## Eu2OTe (space group No. 166), uniaxial [11-20] strain of +0.8%
PBE results
net magnetization: 3.5 μB/atom

## WV3Se4Te4 (space group No. 156)
LDA results
net magnetization: 0.2 μB/atom